Computed values

SOGGA gives a (110)-oriented surface of BaSr2Zn in P4/mmm (11.2 Å film) a work function Φ of 2.51 eV.
r2SCAN meta-GGA gives an O atom occupying a C lattice site (site 4 of 5) in Ta5TiC5Si in Cm (20% O) a lattice constant a of 10.45 Å, a lattice parameter b of 3.083 Å, a cell length c of 10.15 Å, a mean dopant-site bond length (CN = 5) of 2.301 Å and a ΔV_atom/V_atom of -3.273 %.
r2SCAN meta-GGA predicts that a (110)-oriented surface of ferroelectric orthorhombic HfO2 (3.6 Å film) has a specific surface energy of 1.35 J/m².
PET-OMAD-S (machine-learned potential) gives CuAg5Al9 in C2 a polycrystalline transverse sound velocity of 2.420 km s⁻¹ and a Debye temperature (elastic) of 322.5 K.